Computed values

chalcopyrite CuBSe2 [I-42d] (-1.5% uniaxial strain along [001]) was studied in revTPSS, where its calculated smallest direct gap equals 1.344 eV.